Computed values

| compound | space group | case | theory | remark | mean electron effective mass [electron masses] |
|---|---|---|---|---|---|
| ordered W0.75Mo0.25Se2 | Imm2, no. 44 | -1.5% (010) biaxial strain | PBE+D3(BJ) | doubtful | 0.43 |